DFT results

r²SCAN predicts that orthorhombic perovskite SmScO₃ has an electron DOS effective mass of 3.3 mₑ, a CB effective density of states at 300 K of 1.5e+20 per cm³, a spacing of the two lowest CBs of 0.01 eV, a hole mass of 1.9 mₑ, a m*_DOS,h of 2.6 mₑ and an effective density of states in the valence band at 300 K of 1.1e+20 per cm³. r²SCAN gives SrZnSnF6 [P312] an electron DOS effective mass of 0.70 mₑ, a CB effective density of states at 300 K of 1.5e+19 per cm³, a spacing of the two lowest CBs of 1.70 eV, a hole mass of 1.4 mₑ, a m*_DOS,h of 2.0 mₑ and an effective density of states in the valence band at 300 K of 7.3e+19 per cm³.